Simulation summary

Task: estimate the r2SCAN meta-GGA result for ordered Mg₀.₄Zn₀.₆S₀.₄Se₀.₆ [R3m].
Answer: hole mass (harmonic mean over directions) 0.436 m_e

Task: estimate the v2-sregTM result for SrMgSeTe [R3m].
Answer: hole mass (harmonic mean over directions) 0.471 m_e

Q: What does GLLB-SC give for BiSbTe₂Cl₂ [Pm]?
A: The hole mass (harmonic mean over directions) is 0.957 m_e.

Q: What does r2SCAN+SOC give for Ba₅N₂S₂ [C2/m]?
A: The hole mass (harmonic mean over directions) is 2.307 m_e.